Simulation summary

* GeP₃ (R3̄m, No. 166): r2SCAN + Boltzmann transport with electron-phonon scattering (remark: this method missed its lab check) ρa(295 K), phonon-limited 28.1 micro-ohm cm, ρc(295 K), phonon-limited 13.5 micro-ohm cm, resistivity due to phonon scattering at T = 295 K (1/σ_avg, with σ averaged over directions) 20.7 micro-ohm cm, electron mean free path λ at 295 K, from the ρλ product and the phonon-limited resistivity 10.3 nm
* NiSi (Pmmn, No. 59), c > b > a: r2SCAN + Boltzmann transport with electron-phonon scattering (remark: this method missed its lab check) ρa(295 K), phonon-limited 11.4 micro-ohm cm, phonon-limited electrical resistivity along b at 295 K 11.0 micro-ohm cm, ρc(295 K), phonon-limited 6.82 micro-ohm cm, resistivity due to phonon scattering at T = 295 K (1/σ_avg, with σ averaged over directions) 9.21 micro-ohm cm, electron mean free path λ at 295 K, from the ρλ product and the phonon-limited resistivity 14.5 nm
* NbGa3 (I4/mmm): r2SCAN + Boltzmann transport with electron-phonon scattering (remark: this method missed its lab check) ρa(295 K), phonon-limited 23.9 micro-ohm cm, ρc(295 K), phonon-limited 25.0 micro-ohm cm, resistivity due to phonon scattering at T = 295 K (1/σ_avg, with σ averaged over directions) 24.3 micro-ohm cm, electron mean free path λ at 295 K, from the ρλ product and the phonon-limited resistivity 22.7 nm
* delta′-NbN: PBEsol + Boltzmann transport with electron-phonon scattering (remark: the same calculation in r2SCAN missed its lab check) ρa(295 K), phonon-limited 15.4 micro-ohm cm, ρc(295 K), phonon-limited 12.4 micro-ohm cm, resistivity due to phonon scattering at T = 295 K (1/σ_avg, with σ averaged over directions) 14.3 micro-ohm cm, electron mean free path λ at 295 K, from the ρλ product and the phonon-limited resistivity 14.6 nm